{"formula": "Pd₃S₂", "sg": "#155", "xc": "DFT-LDA", "average volume per atom [Å³ per atom]": 16.2}
{"formula": "InCdAsS", "sg": "#160", "xc": "GGA-PBEsol", "average volume per atom [Å³ per atom]": 26.5}
{"formula": "W₃Ti₅", "sg": "#123", "xc": "HSE12", "average volume per atom [Å³ per atom]": 16.5}
{"formula": "MgRh₃Ca₂", "sg": "#166", "xc": "GGA-PBEsol", "average volume per atom [Å³ per atom]": 18.2}
{"formula": "AlGeS₂", "sg": "#166", "xc": "AM05", "average volume per atom [Å³ per atom]": 19.5}
{"formula": "Ba2SiAl", "sg": "R3m", "xc": "PET-OMAD-S (machine-learned potential)", "average volume per atom [Å³ per atom]": 35.5}
{"formula": "Zn₆Ni₃Rh₂Co", "sg": "#71", "xc": "SOGGA", "average volume per atom [Å³ per atom]": 11.9}
{"formula": "Sr2GeO4", "sg": "I4/mmm", "case": "+1% biaxial strain in the (001) plane", "xc": "r²SCAN", "average volume per atom [Å³ per atom]": 13.2}
{"formula": "Al₃N₂As", "sg": "#119", "xc": "DFT-LDA", "average volume per atom [Å³ per atom]": 13.4}
{"formula": "ZrAuGa2", "sg": "P4/mmm", "xc": "PET-OMAD-S (machine-learned potential)", "average volume per atom [Å³ per atom]": 17.1}
{"formula": "Rb₂SCl₆", "sg": "#225", "case": "+1% [111] uniaxial strain", "xc": "PET-OMat-S (machine-learned potential)", "average volume per atom [Å³ per atom]": 29.7}
{"formula": "ZrNbV2Ge2", "sg": "P4mm", "xc": "r²SCAN+SOC", "average volume per atom [Å³ per atom]": 16.0}